Computed values

| Compound | Symmetry | Method | Lowest optical phonon at the zone centre (negative if imaginary) [cm⁻¹] |
|---|---|---|---|
| TaIrAl₂ | I4̄m2 | MACE-MPA-0 (machine-learned potential) | 87.55 |
| Sc4AlN5 | C2/m | DFT-PBEsol | 205.2 |